Computed values

According to DFT-PBEsol, a 6-atom Ti cluster on the bare TiN(100) surface (adsorbed without reacting with the surface) (remark: the same calculation in r2SCAN+rVV10 missed its lab check; a larger cell may hold a lower, longer shape; its magnetic state differs between methods) has an energy of the heaped or upright form less the flat-lying form of 1.08 eV. According to DFT-PBEsol, a 5-atom Bi cluster on Si(111), with one H on each top Si atom (unreacted with the surface) (remark: the same calculation in r2SCAN+rVV10 missed its lab check) has an energy of the heaped or upright form less the flat-lying form of -1.14 eV. According to rev-vdW-DF2, a cluster of 4 Ta atoms on α-cristobalite SiO2(101) with 4.9 surface F per nm² (adsorbed without reacting with the surface) (remark: the same calculation in r2SCAN+rVV10 missed its lab check; rests on an intact structure that is metastable against reacting with the surface) has an energy of the heaped or upright form less the flat-lying form of -1.06 eV.